First-principles data

trigonal BaCd$_2$Sb$_2$ (P$\bar{3}$m1, trigonal) | r²SCAN | average volume per atom 32.8 Å³/atom
KAl(SO4)2 (R-3) | r²SCAN | computed minimum direct band gap 7.04 eV
CoBe3 (I4/mmm) | r²SCAN | total magnetic moment per atom 0.00 μB/atom
monoclinic IrTeI (C2/m, monoclinic) | vdW-DF3-opt2 | ΔE$_f$ -0.14 eV/atom